First-principles data

Q: What does r²SCAN ΔSCF on r²SCAN+rVV10 geometries give for a surface Hf atom (bonded to 6 F, and to N of the adsorbate; 0.2 Å below the adsorbate-free surface's top heavy atom) beside intact adsorbed HfCp(NMe2)3 on fluorinated monoclinic HfO2(-111), with 18.3 F per nm² (coverage 0.76 per nm²) (remark: its lab check passed, but had no case like this; the surface is metastable, as it has a lower form; a bond of the surface opens; less sure, as electrons probably drifted into a level that the hole pulls down; less sure for a transition metal in a compound)?
A: The core-level Hf 4f7/2 binding-energy shift (relative to the substrate's own line) is 1.38 eV and the final-state (screening) part of the Hf 4f7/2 shift (relative to the substrate's own line) is 0.34 eV.